## Si-O bond breaking by HCl in the water-solvated Si(CH₃)(OH)₂-OSiH₃ cluster model of a low-permittivity organosilicate, 3 more explicit waters, c(etchant) = 1 mol/L, etchant preassembled, direct reaction with no adduct, alternative to the lowest route found
DLPNO-CCSD(T)/CBS//B3LYP-D4 plus ωB97M-V/SMD solvation results
remark: this method missed its lab check
Gibbs free energy barrier at 25 °C (largest rise from the reactants or any preceding minimum): 95.6 kJ/mol

## polar orthorhombic (Pca21) ZrO2 with Gd on 12.5% of the cation sites and Ta on 12.5% of the cation sites, stress-free, one quasi-random Zr24Gd4Ta4O64 cell, uniform polarization reversal through the tetragonal structure
LDA results
remark: not checked against measurements
energy barrier for polarization reversal: 27.0 meV per formula unit
end-point energy difference of the switching path (final minus initial) at fixed dopant arrangement: -2.1 meV per formula unit
half the switched polarization along c: 55.0 μC/cm²

## an isolated pair of neutral Tc and Rh atoms, lowest electronic state found
scalar-relativistic r2SCAN results
gap from the lowest to the next electron configuration found with the atoms 0.35 Å apart: 0.26 eV
gap from the lowest to the next electron configuration found with the atoms 0.4 Å apart: 0.34 eV
gap from the lowest to the next electron configuration found with the atoms 0.45 Å apart: 0.06 eV
gap from the lowest to the next electron configuration found with the atoms 0.5 Å apart: 0.18 eV
gap from the lowest to the next electron configuration found with the atoms 0.6 Å apart: 0.19 eV
gap from the lowest to the next electron configuration found with the atoms 0.7 Å apart: 0.11 eV

## dissociative electron attachment to gas-phase FeI₃ yielding FeI₂⁻ + I
ωB97M-V//ωB97X-D3(BJ) results
remark: not checked against measurements; unsure, as CCSD(T) disagrees
thermochemical onset at 0 K: -1.63 eV